Q: What does PBEsol give for tetragonal Ga₂TeSe₄ (space group I4/m)?
A: The hole mass (harmonic mean over directions) is 0.914 m_e.

Q: What does r2SCAN give for SnPb4S2Te3 (space group I4mm) (remark: doubtful: the gap is so narrow that the bands may be inverted)?
A: The hole mass (harmonic mean over directions) is 0.252 m_e.

Task: estimate the rVV10 result for orthorhombic C₁₀H₄F₂O₂Se (space group Pnma).
Answer: hole mass (harmonic mean over directions) 4.175 m_e, shear modulus (Hill average) 5.18 GPa, Young's modulus (Hill average) 13.90 GPa and Poisson's ratio (Hill average) 0.341

Q: What does mBJ give for monoclinic magnesium tungsten nitride (Mg₃WN₄) (space group C2/m) ((001) biaxial strain, ε_∥ = +1%, ε_⊥ = 0)?
A: The hole mass (harmonic mean over directions) is 1.006 m_e.